Simulation summary

When orthorhombic Ir5RhAl6(010) surface (Cmmm) (12.7 Å thick layer) is calculated with BLYP, the workfunction is 4.5 eV.
We ran r²SCAN on rhombohedral Ba2NF(10-10) surface (R-3m) (10.2 Å thick layer) and found that its workfunction is 1.8 eV.
We ran LDA on hexagonal Y3NiCu2Al3(10-10) surface (P-62m) (18.0 Å thick layer) and found that its workfunction is 2.6 eV.
We ran LDA on a (001) thin film of HfCrP (ca. 8 Å thick, outermost hafnium exchanged for zirconium) and found that its workfunction is 4.0 eV.
When the (100) surface of Rh3Ga (Pmmn) (6.6 Å film) is calculated with SOGGA, the workfunction is 4.9 eV.
We ran PBEsol on orthorhombic ZrPdIn2(110) surface (Cmcm) (8.1 Å thick layer) and found that its workfunction is 3.5 eV.
We ran LDA on orthorhombic TaMn2B4(010) surface (Immm) (7.8 Å thick layer) and found that its workfunction is 4.9 eV.
When a (110) thin film of Hf3RuZn2 (roughly 9 angstroms thick) is calculated with HLE17, the workfunction is 4.6 eV.
We ran PBEsol on rhombohedral Ca3La2(11-20) surface (R-3m) (5.6 Å thick layer) and found that its workfunction is 2.8 eV.
We ran PBEsol on the (010) surface of SrPtZn (Pnma) (6.7 Å film) and found that its workfunction is 3.3 eV.
When tetragonal HfTi2C2N(110) surface (I4mm) (6.6 Å thick layer) is calculated with r²SCAN+SOC, the workfunction is 3.5 eV.
We ran PBEsol on a neutral Se vacancy (next to 3 As) in a sheet of BiAsSe3 (45-atom cell) and found that its workfunction is 4.6 eV.
When monoclinic RuCu5(100) surface (C2/m) (15.4 Å thick layer) is calculated with rMS-RPBEl, the workfunction is 4.6 eV.
When a (100) film of Au2InSn (about 8 Å thick ({11-20} on the underlying hexagonal axes), with Bi for the outermost In) is calculated with LDA, the workfunction is 4.6 eV.
We ran LDA on orthorhombic IrPTe(010) surface (Pmn2_1) (4.9 Å thick layer) (remark: doubtful) and found that its workfunction is 4.8 eV.
We ran rVV10 on an isolated sheet of monoclinic PdV2S2Se4 (C2/m) (2 layers thick) and found that its workfunction is 5.5 eV.
We ran r²SCAN on a (001) thin film of ZrTa8Nb2 (approximately 7 Å thick, indexed in the ordered unit cell, with Hf on the outermost Ta sites) and found that its workfunction is 3.6 eV.
We ran r²SCAN on orthorhombic LaY4P5(010) surface (Immm) (11.4 Å thick layer) and found that its workfunction is 3.9 eV.
We ran HISS+SOC on hexagonal ScRuSi(10-10) surface (P-62m) (11.9 Å thick layer) and found that its workfunction is 4.1 eV.
We ran BEEF-vdW on a (100) thin film of Y2Mo2Ge2C (approximately 9 Å thick, indexed in the ordered unit cell, with W on the outermost Mo sites) and found that its workfunction is 3.9 eV.
When tetragonal Mg2LaInSi(100) surface (I4mm) (4.4 Å thick layer) is calculated with AM05, the workfunction is 2.6 eV.
When hexagonal CaMgAl(10-10) surface (P-62m) (13.5 Å thick layer) is calculated with SG4, the workfunction is 3.0 eV.
When rhombohedral Sc4Co2Au(0001) surface (R-3m) (7.1 Å thick layer) is calculated with PBEsol, the workfunction is 2.7 eV.
We ran vdW-DF-cx on the (010) surface of NbWPd2Si2 (P21/m) (3.7 Å film) and found that its workfunction is 4.6 eV.